Calculated properties

layered hexagonal phase of AlN with hafnium on 6.25% of the cation sites and a compensating cation-vacancy concentration of 2.08% of those sites, constrained to stay flat, lattice-matched in plane to wurtzite (0001), biaxially strained by -3%, one SQS supercell (Al$_{44}$Hf$_3$N$_{48}$)
functional: HSE06 on r2SCAN+rVV10 geometries
remark: not checked against measurements
E$_{VBM}$ − E$_{VBM}$(wurtzite film), aligned at the anions: -0.15 eV
conduction-band minimum (CBM) position vs. that of the WZ film, with energies lined up at the anions: -0.05 eV

layered hexagonal phase of AlN containing calcium at 16.7% and hafnium at 16.7% of the cation sites, constrained to stay flat, lattice-matched in plane to wurtzite (0001), biaxially strained by +1%, one SQS supercell (Al$_{32}$Ca$_8$Hf$_8$N$_{48}$)
functional: HSE06 on r2SCAN+rVV10 geometries
remark: not checked against measurements
E$_{VBM}$ − E$_{VBM}$(wurtzite film), aligned at the anions: 0.44 eV
conduction-band minimum (CBM) position vs. that of the WZ film, with energies lined up at the anions: -0.59 eV

layered hexagonal (held flat) Al0.75Sc0.25N with O on 6.25% of the anion sites and compensating vacancies on 2.08% of the cation sites, clamped to the wurtzite phase's (0001) plane at -1% biaxial strain, one quasi-random Al35Sc12N45O3 cell
functional: HSE06 on r2SCAN+rVV10 geometries
remark: not checked against measurements
E$_{VBM}$ − E$_{VBM}$(wurtzite film), aligned at the anions: 1.16 eV
conduction-band minimum (CBM) position vs. that of the WZ film, with energies lined up at the anions: -0.41 eV

layered hexagonal AlN alloyed with Y (8.33% of the cation sublattice), flat layers imposed, lattice-matched in plane to wurtzite (0001), biaxially strained by +3%, one SQS supercell (Al$_{44}$Y$_4$N$_{48}$)
functional: HSE06 on r2SCAN+rVV10 geometries
remark: not checked against measurements
E$_{VBM}$ − E$_{VBM}$(wurtzite film), aligned at the anions: 1.05 eV
conduction-band minimum (CBM) position vs. that of the WZ film, with energies lined up at the anions: 0.37 eV